When SBr3Cl [Pmn21] is calculated with r2SCAN+rVV10 shifted to the HSE06 gap, the threshold energy for direct absorption of 1 per micrometer is 3.25 eV, the computed onset–gap separation (E_onset − E_gap) is 0.33 eV, the threshold energy for direct absorption of 10 per micrometer is 3.40 eV, the absorption coefficient at 589 nm from direct transitions is 0.00 per μm and the ideal solar cell efficiency for a 0.5 μm thick absorber with direct absorption only is 2.2 %.
We ran r2SCAN shifted to the HSE06 gap on Na2Li2ZnTeO6 [C2] and found that its threshold energy for direct absorption of 1 per micrometer is 5.34 eV, its computed onset–gap separation (E_onset − E_gap) is 0.90 eV, its threshold energy for direct absorption of 10 per micrometer is 5.73 eV, its absorption coefficient at 589 nm from direct transitions is 0.00 per μm and its ideal solar cell efficiency for a 0.5 μm thick absorber with direct absorption only is 0.0 %.